tetragonal P42/nmc ZrO2 with Tb substituting 6.25% of the cation sites and charge-compensating vacancies on 1.56% of the O sites (cell and ions relaxed to zero stress, single Zr30Tb2O63 SQS cell) was studied in GGA-PBEsol (remark: the same calculation in r2SCAN+rVV10 missed its lab check), where its total energy difference with respect to the polar Pca2_1 polymorph equals -2.4 meV per formula unit.
Within HSE06 on r2SCAN+rVV10 geometries, tetragonal P42/nmc Hf0.5Zr0.5O2 with Tb substituting 12.5% of the cation sites and charge-compensating vacancies on 3.12% of the O sites (cell and ions relaxed to zero stress, single Hf14Zr14Tb4O62 SQS cell) (remark: the same calculation in r2SCAN+rVV10 missed its lab check; the tetragonal cell is distorted, and is tetragonal only on average; nearer to cubic than to tetragonal) is found to have a total energy difference with respect to the polar Pca2_1 polymorph of -18.7 meV per formula unit.
antipolar orthorhombic (Pbca) Hf0.25Zr0.75O2 with Ca on 3.12% of the cation sites and compensating vacancies on 1.56% of the O sites (stress-free, one quasi-random Zr24Hf7CaO63 cell) was studied in GGA-PBEsol (remark: not checked against measurements), where its total energy difference with respect to the polar Pca2_1 polymorph equals -11.0 meV per formula unit.
Within r2SCAN+rVV10, tetragonal P42/nmc Hf0.75Zr0.25O2 with Al substituting 6.25% of the cation sites and charge-compensating vacancies on 1.56% of the O sites (cell and ions relaxed to zero stress, single Hf23Zr7Al2O63 SQS cell) (remark: this method missed its lab check; the tetragonal cell is distorted, and is tetragonal only on average) is found to have a total energy difference with respect to the polar Pca2_1 polymorph of 23.3 meV per formula unit.
Within r2SCAN+rVV10, Sc/W-codoped HfO2 in the antipolar Pbca phase, 12.5 cation% Sc and 6.25 cation% W (cell and ions relaxed to zero stress, single Hf26Sc4W2O64 SQS cell) (remark: not checked against measurements) is found to have a total energy difference with respect to the polar Pca2_1 polymorph of -12.7 meV per formula unit.
antipolar orthorhombic HfO2 (space group Pbca) in which aluminum and silicon substitute for 12.5% and 6.25% of the cations, respectively, and 3.12% of the oxygen sites are left empty to compensate (cell and ions relaxed to zero stress, single Hf26Al4Si2O62 SQS cell) was studied in r²SCAN (remark: not checked against measurements), where its total energy difference with respect to the polar Pca2_1 polymorph equals -11.3 meV per formula unit.
selenium-substituted monoclinic ZrO2, space group P21/c, with Se on 1.56% of anion sites (supercell of Zr32O63Se, σij = 0 for all components) was studied in GGA-PBEsol (remark: not checked against measurements), where its total energy difference with respect to the polar Pca2_1 polymorph equals -57.3 meV per formula unit.
Within LDA, monoclinic (P21/c) ZrO2 with La on 3.12% of the cation sites and Cl on 1.56% of the anion sites (stress-free, one quasi-random Zr31LaO63Cl cell) (remark: not checked against measurements) is found to have a total energy difference with respect to the polar Pca2_1 polymorph of -36.3 meV per formula unit.
Within LDA, Y/V-codoped ZrO2 in the antipolar Pbca phase, 3.12 cation% Y and 3.12 cation% V (cell and ions relaxed to zero stress, single Zr30YVO64 SQS cell) (remark: not checked against measurements) is found to have a total energy difference with respect to the polar Pca2_1 polymorph of -10.5 meV per formula unit.
Within HSE06 on r2SCAN+rVV10 geometries, monoclinic (P21/c) Hf0.5Zr0.5O2 with Y on 12.5% of cation sites and F on 6.25% of anion sites (cell and ions relaxed to zero stress, single Hf14Zr14Y4O60F4 SQS cell) (remark: not checked against measurements) is found to have a total energy difference with respect to the polar Pca2_1 polymorph of -58.2 meV per formula unit.
ZrO2:Y,V (9.38 and 9.38 cat%, respectively) in the monoclinic P21/c phase (cell and ions relaxed to zero stress, single Zr26Y3V3O64 SQS cell) was studied in r²SCAN (remark: not checked against measurements; the polar phase is strongly distorted), where its total energy difference with respect to the polar Pca2_1 polymorph equals -16.5 meV per formula unit.
HfO2:Mg,Mo (6.25 and 6.25 cat%, respectively) in the monoclinic P21/c phase (cell and ions relaxed to zero stress, single Hf28Mg2Mo2O64 SQS cell) was studied in GGA-PBEsol (remark: not checked against measurements), where its total energy difference with respect to the polar Pca2_1 polymorph equals -52.5 meV per formula unit.
Within LDA, Si/Ce-codoped Hf0.5Zr0.5O2 in the antipolar Pbca phase, 6.25 cation% Si and 6.25 cation% Ce (cell and ions relaxed to zero stress, single Hf14Zr14Si2Ce2O64 SQS cell) (remark: not checked against measurements) is found to have a total energy difference with respect to the polar Pca2_1 polymorph of 12.9 meV per formula unit.
Within GGA-PBEsol, non-polar orthorhombic (Pbcn) HfO2 with Se on 1.56% of the anion sites (stress-free, Hf32O63Se cell) (remark: not checked against measurements) is found to have a total energy difference with respect to the polar Pca2_1 polymorph of 39.7 meV per formula unit.
cation–anion co-doped tetragonal HfO2 (P42/nmc) with La on 3.12% of cation sites and H on 1.56% of anion sites (cell and ions relaxed to zero stress, single Hf31LaO63H SQS cell) was studied in r²SCAN (remark: the same calculation in r2SCAN+rVV10 missed its lab check), where its total energy difference with respect to the polar Pca2_1 polymorph equals 82.0 meV per formula unit.
Within GGA-PBEsol, HfO2:Ba,Ta (6.25 and 12.5 cat%, respectively) in the monoclinic P21/c phase (cell and ions relaxed to zero stress, single Hf26Ta4Ba2O64 SQS cell) (remark: not checked against measurements) is found to have a total energy difference with respect to the polar Pca2_1 polymorph of -65.0 meV per formula unit.
monoclinic (P21/c) HfO2 with Y on 6.25% of the cation sites and Mo on 3.12% of the cation sites (stress-free, one quasi-random Hf29Y2MoO64 cell) was studied in r²SCAN (remark: not checked against measurements), where its total energy difference with respect to the polar Pca2_1 polymorph equals -51.9 meV per formula unit.
antipolar orthorhombic ZrO2 (space group Pbca) in which yttrium and germanium substitute for 12.5% and 6.25% of the cations, respectively, and 3.12% of the oxygen sites are left empty to compensate (cell and ions relaxed to zero stress, single Zr26Y4Ge2O62 SQS cell) was studied in HSE06 on r2SCAN+rVV10 geometries (remark: not checked against measurements; the polar phase is strongly distorted), where its total energy difference with respect to the polar Pca2_1 polymorph equals 8.9 meV per formula unit.
tetragonal (P42/nmc) Hf0.5Zr0.5O2 with Al on 6.25% of the cation sites, Ti on 3.12% of the cation sites and compensating vacancies on 1.56% of the O sites (stress-free, one quasi-random Zr15Hf14Al2TiO63 cell) was studied in LDA (remark: the same calculation in r2SCAN+rVV10 missed its lab check; the tetragonal cell is distorted, and is tetragonal only on average), where its total energy difference with respect to the polar Pca2_1 polymorph equals -13.2 meV per formula unit.
La-doped antipolar orthorhombic Pbca Hf0.25Zr0.75O2 with 12.5% La on the cation sites and 3.12% charge-compensating O vacancies on the O sites (cell and ions relaxed to zero stress, single Zr21Hf7La4O62 SQS cell) was studied in GGA-PBEsol (remark: not checked against measurements; the polar phase is strongly distorted), where its total energy difference with respect to the polar Pca2_1 polymorph equals 4.7 meV per formula unit.
Y/W co-doped tetragonal Hf0.5Zr0.5O2 (P42/nmc) with 6.25% Y and 3.12% W on the cation sites (cell and ions relaxed to zero stress, single Zr15Hf14Y2WO64 SQS cell) was studied in GGA-PBEsol (remark: the same calculation in r2SCAN+rVV10 missed its lab check), where its total energy difference with respect to the polar Pca2_1 polymorph equals 27.1 meV per formula unit.
Sc/Mo co-doped tetragonal HfO2 (P42/nmc) with 6.25% Sc and 3.12% Mo on the cation sites (cell and ions relaxed to zero stress, single Hf29Sc2MoO64 SQS cell) was studied in r2SCAN+rVV10 (remark: this method missed its lab check), where its total energy difference with respect to the polar Pca2_1 polymorph equals 59.8 meV per formula unit.
ZrO2:Ba,Nb (3.12 and 6.25 cat%, respectively) in the monoclinic P21/c phase (cell and ions relaxed to zero stress, single Zr29Nb2BaO64 SQS cell) was studied in GGA-PBEsol (remark: not checked against measurements), where its total energy difference with respect to the polar Pca2_1 polymorph equals -43.6 meV per formula unit.
Within r2SCAN+rVV10, cation–anion co-doped tetragonal Hf0.5Zr0.5O2 (P42/nmc) with La on 3.12% of cation sites and F on 1.56% of anion sites (cell and ions relaxed to zero stress, single Zr16Hf15LaO63F SQS cell) (remark: this method missed its lab check) is found to have a total energy difference with respect to the polar Pca2_1 polymorph of 49.6 meV per formula unit.
Within HSE06 on r2SCAN+rVV10 geometries, antipolar orthorhombic (Pbca) HfO2 with Y on 12.5% of the cation sites and compensating vacancies on 3.12% of the O sites, with the dopants filling adjacent cation planes in turn, normal to the polar phase's b axis (stress-free, Hf28Y4O62 cell) (remark: not checked against measurements) is found to have a total energy difference with respect to the polar Pca2_1 polymorph of 1.3 meV per formula unit.
Within GGA-PBEsol, Sc/P-codoped HfO2 in the antipolar Pbca phase, 9.38 cation% Sc and 9.38 cation% P (cell and ions relaxed to zero stress, single Hf26Sc3P3O64 SQS cell) (remark: not checked against measurements) is found to have a total energy difference with respect to the polar Pca2_1 polymorph of 12.2 meV per formula unit.
Within LDA, Mg/Nb-codoped ZrO2 in the antipolar Pbca phase, 3.12 cation% Mg and 6.25 cation% Nb (cell and ions relaxed to zero stress, single Zr29Nb2MgO64 SQS cell) (remark: not checked against measurements) is found to have a total energy difference with respect to the polar Pca2_1 polymorph of -12.8 meV per formula unit.
Within LDA, tetragonal (P42/nmc) ZrO2 with Y on 6.25% of the cation sites and V on 6.25% of the cation sites (stress-free, one quasi-random Zr28Y2V2O64 cell) (remark: the same calculation in r2SCAN+rVV10 missed its lab check) is found to have a total energy difference with respect to the polar Pca2_1 polymorph of -46.6 meV per formula unit.
Within r²SCAN, Si/Sn-codoped HfO2 in the antipolar Pbca phase, 3.12 cation% Si and 3.12 cation% Sn (cell and ions relaxed to zero stress, single Hf30SiSnO64 SQS cell) (remark: not checked against measurements) is found to have a total energy difference with respect to the polar Pca2_1 polymorph of 1.6 meV per formula unit.
Within LDA, HfO2:Mg,Nb (6.25 and 12.5 cat%, respectively) in the monoclinic P21/c phase (cell and ions relaxed to zero stress, single Hf26Nb4Mg2O64 SQS cell) (remark: not checked against measurements) is found to have a total energy difference with respect to the polar Pca2_1 polymorph of -62.2 meV per formula unit.
Within GGA-PBEsol, monoclinic (P21/c) Hf0.25Zr0.75O2 with Gd on 6.25% of the cation sites and compensating vacancies on 1.56% of the O sites (stress-free, one quasi-random Zr23Hf7Gd2O63 cell) (remark: not checked against measurements) is found to have a total energy difference with respect to the polar Pca2_1 polymorph of -43.4 meV per formula unit.
Within GGA-PBEsol, antipolar orthorhombic (Pbca) Hf0.75Zr0.25O2 with La on 12.5% of the cation sites and compensating vacancies on 3.12% of the O sites (stress-free, one quasi-random Hf21Zr7La4O62 cell) (remark: not checked against measurements) is found to have a total energy difference with respect to the polar Pca2_1 polymorph of -3.2 meV per formula unit.